* WMoS3Se (#6): optB86b-vdW harmonic mean of the directional hole effective masses 0.739 m_e
* Sr2MgB2O6 (C2/m), (100) surface, 12.0 Å film: GGA-PBEsol (remark: doubtful: it includes the strain energy of another functional's geometry) surface energy σ 0.99 J m⁻²
* Pb2SSe (100) surface (#129), slab thickness = 4.2 Å: HSE06@PBE VBM depth below vacuum 5.22 eV
* Cu2WS2Se2 (#35): PBE+D3(BJ) lowest zone-center optical phonon frequency (negative if imaginary) 80.41 cm⁻¹
* NbHfSe2Te2 (P2/m): rev-vdW-DF2 lattice parameter a 6.366 Å, unit cell dimension b 3.668 Å, unit-cell edge length c 6.578 Å, theoretical density 7.406 g/cm³, average nearest-neighbor distance 2.699 Å, β angle of the conventional unit cell 92.28 deg
* Al5P3As2 (#160): PET-OMat-S+D3(BJ) (machine-learned potential) (remark: without LO-TO splitting) top zone-centre optical mode 463 cm⁻¹
* antiferroelectric orthorhombic lead hafnate, Al_Pb (4-fold site), 1 out of 8: GGA-PBEsol substitutional energy -0.76 eV
* cuprostibite (dicopper antimonide), (100)-oriented surface, slab thickness = 8.1 Å: GGA-PBEsol electronic density of states near the Fermi level (within about 0.2 eV) 0.387 states/eV per atom
* K4I3Cl (#221): GGA-PBEsol (remark: doubtful: the cell and its end members may not have kept one structure) ΔH_mix relative to KI (Fm-3m) and KCl (Fm-3m) 33.56 meV/atom
* YNi2B2C (yttrium nickel borocarbide) (#139): GGA-PBEsol lattice parameter a 3.505 Å, unit-cell edge length c 10.31 Å; vs measured: a = 3.52 Å (approximate)
* BaSrNbTiO6 (#129): optB88-vdW electronic density of states near the Fermi level (within about 0.4 eV) 0.203 states/eV per atom
* Hf3Ti2MoN6 (P-62m): PET-MAD-S 1.6 (machine-learned potential) K_0 249 GPa
* MgZn3S3Te (#156), Sb_Te, 1 out of 4: MACE-MPA-0 (machine-learned potential) substitutional energy 1.25 eV
* argutite (germanium dioxide), (100)-oriented surface, slab thickness = 9.0 Å: PBE+D3(BJ) VBM depth below vacuum 8.11 eV
* Mg3In2SiO8 (#8): SevenNet-0 (machine-learned potential) θ_D from elastic constants 503.2 K
* CdSiCTe (#160), Al_Cd, 1 out of 7: MACE-MPA-0 (machine-learned potential) substitutional energy -2.30 eV
* wurtzite tin carbide (11-20) surface (#186), H-capped slab of thickness 3.5 Å: PET-OMat-S (machine-learned potential) surface energy γ relative to the bulk crystal and gas-phase H2 -0.304 J m⁻²
* LaCuGe (P63/mmc): PET-OMat-S (machine-learned potential) cell volume per atom 22.0 Å³/atom
* Ru3Pt (Imm2), neutral Pt vacancy, 36-atom cell: r²SCAN electronic density of states near the Fermi level (within about 0.4 eV) 1.043 states/eV per atom
* MgCdS2 (11-20) surface (#156), slab thickness = 4.1 Å: PET-OMAD-S (machine-learned potential) surface energy σ 0.43 J m⁻²
* InSbSeTe2 (#160), Bi_Se, with 14.3% bismuth: PBE+D3(BJ) lattice parameter a 4.201 Å, unit-cell edge length c 28.66 Å, average bond length at the dopant site (3 nearest neighbors) 2.968 Å, per-atom volume change ΔV/V_0 0.793 %
* ZrTi3O8 (#21): GGA-PBE mean nearest-neighbour (NN) distance of zirconium for a coordination number of 6 2.081 Å
* Au2P3 (C2/m), C substituting for P (3-fold site), 1 in 18: BLYP calculated energy gap between occupied and unoccupied states 0.000 eV
* Bi5SbTe9 (#8), two-dimensional structure, 2 ML: rVV10 CBM depth below vacuum 4.72 eV